Computed values

## (110) tetragonal AlInN<sub>2</sub> surface (space group I-42d), slab thickness = 9.9 Å
DFT-r2SCAN results
CBM depth below vacuum: 3.98 eV

## ε-SnAg<sub>3</sub> (space group Pmmn)
DFT-PBE results
a: 4.875 angstrom
b-axis lattice constant: 6.101 angstrom
unit-cell parameter c: 5.225 angstrom
lab value: a = 2.99, c = 4.81 Å (on the paper's own axes)

## orthorhombic MoW<sub>5</sub> (space group Cmmm), Ta<sub>W</sub> defect (site 2 of 3), Ta doping level: 10%
DFT-PBE results
a: 3.192 angstrom
b-axis lattice constant: 4.514 angstrom
unit-cell parameter c: 13.53 angstrom
mean dopant-site bond length (CN = 8): 2.784 angstrom
relative change in volume per atom: 0.883 %

## IrO2 (space group P42/mnm), H substituting for O, 1 in 16
DFT-PBE results
mean density of states in a window of roughly ±0.4 eV centred on E<sub>F</sub>: 0.484 states/eV per atom

## trigonal In<sub>3</sub>Ag<sub>2</sub> (space group P-3m1), neutral V<sub>In</sub> defect (11-fold site), simulation box of 30 atoms
DFT-PBEsol results
mean outward displacement of first-shell atoms from the defect site: -0.088 angstrom
maximum host-atom displacement: 0.285 angstrom

## monoclinic Sn<sub>3</sub>S<sub>2</sub>Se<sub>4</sub> (space group C2/m), isolated sheet, thickness 1 layer
HSE06@PBE results
CBM depth below vacuum: 4.96 eV

## (110) tetragonal AgZn<sub>2</sub>Sr surface (space group P4/mmm), slab thickness = 4.9 Å
DFT-PBEsol results
mean nearest-neighbour distance: 2.802 angstrom
height difference between the highest and lowest nuclei in the film: 3.146 angstrom
shortest nearest-neighbor distance: 2.569 angstrom

## (100) tetragonal FeLaSi surface (space group P4/nmm), slab thickness = 8.1 Å
DFT-PBE results
remark: doubtful: it includes the strain energy of another functional's geometry
specific surface energy: 1.45 J/m²